Calculated properties

wurtzite Al0.75Sc0.25N:Ge with 6.25% cation-site substitution and 2.08% of cation sites vacant for charge compensation, zero stress, one Al32Sc12Ge3N48 SQS supercell, coherent switching path through the planar layered-hexagonal structure by r²SCAN+rVV10 → mean travel of the anions relative to the cations 1.086 Å, effective charge of an anion over its travel -3.01 e
polar o-HfO2 with 12.5% of the cations replaced by Sn, mechanically free, single SQS configuration Hf28Sn4O64, uniform polarization flip, spacer layers turn polar and polar layers turn into spacers by r²SCAN+rVV10 → mean travel of the anions relative to the cations 0.544 Å, effective charge of an anion over its travel -1.92 e
polar Pca2₁ HfO2 containing Fe on 12.5% of cation sites together with compensating O-site vacancies on 3.12% of O sites, σ = 0, Hf28Fe4O62 SQS (one configuration), homogeneous P reversal through Pbcm, O anions traversing the metal planes by r²SCAN+rVV10 (remark: includes an atom's hop to another site) → mean travel of the anions relative to the cations 0.763 Å, effective charge of an anion over its travel -2.02 e
polar Pca2₁ Hf0.5Zr0.5O2 containing Sc on 6.25% of cation sites together with compensating O-site vacancies on 1.56% of O sites, (111) film, +3% biaxial strain, Hf15Zr15Sc2O63 SQS cell, homogeneous polarization switching with polar and spacer layers interchanged by r²SCAN+rVV10 → mean travel of the anions relative to the cations 0.444 Å, effective charge of an anion over its travel -1.94 e
wz-ZnO with a cation-site Be concentration of 16.7%, zero stress, one Zn40Be8O48 SQS supercell, coherent switching path through the planar layered-hexagonal structure by r²SCAN+rVV10 → mean travel of the anions relative to the cations 1.218 Å, effective charge of an anion over its travel -1.99 e
polar Pca2₁ HfO2 containing Mg on 3.12% of cation sites together with compensating O-site vacancies on 1.56% of O sites, uniform switching through the tetragonal structure, (001) film, ε_biax = -1%, one quasirandom Hf31MgO63 cell by r²SCAN+rVV10 → mean travel of the anions relative to the cations 0.555 Å, effective charge of an anion over its travel -1.98 e
polar Pca2₁ HfO2 containing Ca on 3.12% of cation sites together with compensating O-site vacancies on 1.56% of O sites, ε = +2% (biaxial), (111) film, Hf31CaO63 SQS supercell, uniform P reversal, oxygen moving across the cation planes via a Pbcm structure by r²SCAN+rVV10 → mean travel of the anions relative to the cations 0.745 Å, effective charge of an anion over its travel -2.03 e
polar Pca2₁ Hf0.5Zr0.5O2 containing Cd on 6.25% of cation sites together with compensating O-site vacancies on 3.12% of O sites, unstressed, one Hf15Zr15Cd2O62 SQS, uniform polarization inversion, polar → tetragonal → reversed polar by r²SCAN+rVV10 → mean travel of the anions relative to the cations 0.502 Å, effective charge of an anion over its travel -1.96 e
polar Pca2₁ Hf0.5Zr0.5O2 containing Gd on 6.25% of cation sites together with compensating O-site vacancies on 1.56% of O sites, ε = +2% (biaxial), (111) film, Hf15Zr15Gd2O63 SQS supercell, uniform P reversal, oxygen moving across the cation planes via a Pbcm structure by r²SCAN+rVV10 → mean travel of the anions relative to the cations 0.757 Å, effective charge of an anion over its travel -2.02 e
noncentrosymmetric orthorhombic Pca2₁ polymorph of HfO2, 0% biaxially strained (101) film, homogeneous polarization reversal, O ions traversing the metal planes, Pbcm path by r²SCAN+rVV10 → mean travel of the anions relative to the cations 0.688 Å, effective charge of an anion over its travel -2.04 e
noncentrosymmetric orthorhombic Pca2₁ polymorph of ZrO2, (001)-oriented film under +2% epitaxial (biaxial) strain, coherent switching in which polar and spacer layers interchange by r²SCAN+rVV10 → mean travel of the anions relative to the cations 0.526 Å, effective charge of an anion over its travel -1.88 e
wurtzite GaN with La on 4.17% of the cation sites, stress-free, one quasi-random Ga46La2N48 cell, uniform polarization reversal through the layered hexagonal structure by r²SCAN+rVV10 → mean travel of the anions relative to the cations 1.282 Å, effective charge of an anion over its travel -2.97 e